HSE06 hybrid DFT run on MnRu (R-3m), using the NiMn cell parameters finished: calculated energy band gap = 0.00 eV
PET-MAD-S 1.6 (machine-learned potential) run on RhVO4 (rhodium vanadate) (I41md) finished: atomic volume = 10.1 Å³/atom
PET-OMAD-S (machine-learned potential) run on RuNb2 (P-3m1) finished: formation enthalpy = -0.21 eV per atom
rev-vdW-DF2 run on Mg4Au4Cd3Ga (P-43m) (remark: doubtful: it includes the strain energy of another functional's geometry) finished: formation enthalpy = -0.34 eV per atom
DFT (PBEsol) run on MgCu2O4 (Pmna) finished: atomic volume = 10.4 Å³/atom
DFT (PBEsol) run on AlB4N5 (I-4) finished: atomic volume = 6.7 Å³/atom
DFT (PBEsol) run on Al3Ag2 (P-3m1) finished: lowest ω_opt(Γ) (< 0 if imaginary) = 71.74 1/cm
DFT (PBEsol) run on ZnSiO3 (zinc metasilicate) (R3c) finished: incompressibility = 250 GPa; vs experiment: ZnSiO3 (clinopyroxene P21/c): bulk modulus = 68 GPa (high-pressure phase)
HISS run on CdHgTe2 (Pmm2) finished: atomic volume = 34.7 Å³/atom
DFT (PBEsol) run on SnCaAg2S4 (I-42m) (remark: doubtful) finished: mean clamped-ion dielectric constant = 6.819, long-wavelength refractive index n_∞ averaged over polarisation directions = 2.611
HSE06 hybrid DFT run on SnZnNiCo (F-43m) finished: calculated energy band gap = 0.00 eV
DFT (PBEsol) run on Ba2SrMgZn2Se6 (C2/m) finished: lowest ω_opt(Γ) (< 0 if imaginary) = 49.63 1/cm, mean clamped-ion dielectric constant = 6.176, long-wavelength refractive index n_∞ averaged over polarisation directions = 2.485
rev-vdW-DF2 run on PbIn2CaBr6 (R3) (remark: doubtful: it includes the strain energy of another functional's geometry) finished: formation enthalpy = -1.36 eV per atom
r2SCAN meta-GGA run on Al2GaScO6 (R3m) finished: static dielectric constant ε_0 = 16.0
CHGNet 0.3.0 (machine-learned potential) run on zinc-blende ZnO, -0.8% uniaxial strain parallel to [110] finished: elastic strain energy = 0.234 meV per atom, σ (uniaxial, tension positive) = -0.723 GPa
PET-OMAD-S (machine-learned potential) run on Cu4Zn2Si2SeS7 (Pm) finished: incompressibility = 85 GPa